- cubic BN, vacancy on the nitrogen sublattice complexed with oxygen on the nitrogen site, charge +1, spin 1/2, about Cs symmetry, nucleus: B with 3 N at 1.51 to 1.52 Å, 2.49 Å from the atom with the most spin, mean of 2 alike: r2SCAN on HSE06 geometries (remark: this charge is never the stable one; in a test radical the isotropic part was over 25% off the all-electron value) a$_{iso}$(¹¹B) 45.1 MHz, dipolar hyperfine coupling T of ¹¹B (A∥ = a$_{iso}$ + 2T) 7.91 MHz